DFT results

When Mn16SnGe (C2/m) is calculated with r²SCAN-L (remark: doubtful: it includes the strain energy of another functional's geometry), the heat of formation is 0.17 eV/atom. When LaPdPb (P-6m2) is calculated with HSE06 (remark: doubtful: it includes the strain energy of another functional's geometry), the heat of formation is -0.93 eV/atom. We ran r²SCAN on Cd5Hg2STe6 (Cm) and found that its heat of formation is -0.47 eV/atom. When In2Zr2Se3S3 (Pm) is calculated with LDA (remark: doubtful: it includes the strain energy of another functional's geometry), the heat of formation is -0.93 eV/atom. When Pb2Cd2SSe3 (P3m1) is calculated with LDA (remark: doubtful: it includes the strain energy of another functional's geometry), the heat of formation is -0.38 eV/atom. We ran LDA on Cd4SnSe5 (R-3m) and found that its heat of formation is -0.45 eV/atom. We ran r²SCAN on RuNi5 (Amm2) (remark: doubtful) and found that its heat of formation is 0.10 eV/atom. We ran HSE06 on Y5AsSe4 (Immm) and found that its heat of formation is -1.98 eV/atom.